Simulation summary

hybrid DFT (HSE06) predicts that the Ge_2O≡Ge• dangling bond with added NH₂, near the GeO₂/Ge(001) interface (distance from interface 1 into the Ge: 0.8 Å) (remark: one site in one model; the site was built around H, so may be tight; a lower structure may be missing; the passivant also bonds to other atoms; its depth differs with its charge; not checked against measurements) has an energy of the passivation reaction with N₂ and H₂ molecules as atom reservoirs, Fermi level at the mid-gap of Ge, exothermic < 0 of -1.73 eV and a passivation reaction energy ΔEr (products minus reactants, NH₃ source, 1/2 H₂ by-product, EF at mid-gap of Ge) of -0.62 eV.